Computed values

ωB97M-V//ωB97X-D3(BJ) run on the gas-phase reaction MoO2Br2 + cyclo[OSiH2OSiH2] → MoO2(OSiH2OSiH2Br)Br, second reactant: a molecular model of a siloxane ring of two Si; surface modeled: silica finished: Eckart tunneling coefficient of the highest-lying transition state at 100 °C = 1, Eckart tunneling coefficient of the highest-lying transition state at 200 °C = 1, Eckart tunneling coefficient of the highest-lying transition state at 300 °C = 1, Eckart tunneling coefficient of the highest-lying transition state at 400 °C = 1